Calculated properties

Task: estimate the a learned potential, which relaxed it where DFT didn't result for silver metavanadate (No. 199).
Answer: volume, as a learned potential alone relaxes it 11.69 Å³ per atom, formation energy, as a learned potential alone relaxes it -1.573 eV per atom and energy above rivals, as a learned potential alone relaxes it 160 meV per atom

Q: What does the learned potential PET-OMATPES, at its own relaxed structure and not DFT's give for Cs₃CuCoO₅ (No. 2)?
A: The volume, as a learned potential alone relaxes it is 23.31 Å³ per atom, the formation energy, as a learned potential alone relaxes it is -1.254 eV per atom and the energy above rivals, as a learned potential alone relaxes it is 44 meV per atom.

Q: What does the learned potential PET-MAD, at its own relaxed structure and not DFT's give for KRh₄Zn₂P₂ (No. 123)?
A: The volume, as a learned potential alone relaxes it is 17.10 Å³ per atom, the formation energy, as a learned potential alone relaxes it is -0.635 eV per atom and the energy above rivals, as a learned potential alone relaxes it is 44 meV per atom.

Q: What does a learned potential, which relaxed it where DFT didn't give for ZrCr₄As₂ (No. 136)?
A: The volume, as a learned potential alone relaxes it is 14.19 Å³ per atom, the formation energy, as a learned potential alone relaxes it is -0.324 eV per atom and the energy above rivals, as a learned potential alone relaxes it is 121 meV per atom.